Calculated properties

[SevenNet-0 (machine-learned potential)] Pd3PtTe4 (space group P-3m1), (10-10) surface, 10.8 Å film: surface energy γ = 0.1 J/m2
[LDA] CuPt-ordered InGaSb2, (11-20) slab, 6.6 Å slab: surface energy γ = 0.6 J/m2
[PBEsol] Pb4SnSe5 (space group R-3m), (11-20) surface, 4.3 Å film: surface energy γ = 0.3 J/m2
[PET-OMat-S (machine-learned potential)] Ru-Rh-Ag-Al compound RuRhAgAl (space group F-43m), (110) slab, 4.4 Å slab: surface energy γ = 1.4 J/m2
[rigid-ion Morse (force field)] rock-salt MnO, (001) slab, 8.9 Å slab (remark: not the ground state): surface energy γ = 1.0 J/m2
[MACE-MPA-0 (machine-learned potential)] Co2GeSi (space group C2/m), (100) slab, 5.8 Å slab: surface energy γ = 1.7 J/m2
[LAK] scandium indium nitride (ScInN2) (space group P4/mmm), (110) slab, 9.1 Å slab (remark: doubtful: it includes the strain energy of another functional's geometry): surface energy γ = 1.0 J/m2
[SevenNet-0+D3(BJ) (machine-learned potential)] hexagonal CdTe, (10-10) slab, 8.1 Å slab: surface energy γ = 0.3 J/m2
[LDA] CsMn2P2 (space group I4/mmm), (101) surface, 3.6 Å film (remark: doubtful: it includes the strain energy of another functional's geometry): surface energy γ = 1.3 J/m2
[LDA] NaPtInPb (space group F-43m), (110) surface, 9.7 Å film (remark: doubtful: it includes the strain energy of another functional's geometry): surface energy γ = 0.3 J/m2
[PBEsol] Mo-Al compound MoAl5 (space group P6322), (10-10) slab, 8.5 Å slab (remark: doubtful: it includes the strain energy of another functional's geometry): surface energy γ = 2.1 J/m2
[PBEsol] double perovskite Cs2AgInF6 (space group Fm-3m), (110) surface, 12.7 Å film: surface energy γ = 0.3 J/m2
[MACE-MPA-0+D3(BJ) (machine-learned potential)] InSe (space group Pnnm), (010) surface, 11.1 Å film: surface energy γ = 0.6 J/m2
[PBE] tantalum niobium carbide (TaNbC2) (space group P-6m2), (11-20) slab, 6.1 Å slab: surface energy γ = 2.5 J/m2
[PET-MAD-S 1.6 (machine-learned potential)] Mg-Pb compound Mg5Pb (space group P-62m), (10-10) slab, 14.5 Å slab: surface energy γ = 0.8 J/m2
[PET-MAD-S 1.6 (machine-learned potential)] Sc-Al compound Sc2Al (space group P63/mmc), (11-20) slab, 12.2 Å slab: surface energy γ = 1.4 J/m2
[PBE] tetragonal AgGaS2, (110) slab, 4.1 Å slab: surface energy γ = 0.3 J/m2
[PBE] TiTaGe2Si2 (space group C2), (100) slab, 4.2 Å slab (remark: doubtful: it includes the strain energy of another functional's geometry): surface energy γ = 1.4 J/m2
[MEAM (force field)] Co-Ni compound Co5Ni (space group P2/m), (001) slab, 18.0 Å slab: surface energy γ = 1.8 J/m2
[PBE+D3] Li3N (space group P6/mmm), (10-10) surface, 12.5 Å film (remark: doubtful: it includes the strain energy of another functional's geometry): surface energy γ = 0.8 J/m2
[LDA] tungsten boride (W2B) (space group I4/mcm), (101) slab, 3.6 Å slab (remark: doubtful: it includes the strain energy of another functional's geometry): surface energy γ = 3.8 J/m2
[PBEsol] rubidium oxide (RbO) (space group Immm), (100) slab, 12.5 Å slab: surface energy γ = 0.4 J/m2
[PET-OMAD-S (machine-learned potential)] TiGeSi (space group C2/c), (001) slab, 6.5 Å slab: surface energy γ = 1.8 J/m2
[RPBE] Nb-W compound NbW2 (space group Cmmm), (010) slab, 9.1 Å slab (remark: doubtful: it includes the strain energy of another functional's geometry): surface energy γ = 2.7 J/m2